third intermediate in the aqueous cleavage of the Si-O bond of Si(OSiH3)3-OH (a cluster model of SiO2) by NH3, 3 further explicit waters, etchant at 1 mol/L, associative path; at this point: adduct | ωB97M-V/SMD//B3LYP-D4 | WBI of the Si–O bond to the leaving group: 0.34 | IAO net charge q(Si) of the central atom: 1.80 e | IAO partial charge of the leaving oxygen atom: -0.69 e | Wiberg bond index of the newly formed Si–N bond: 0.43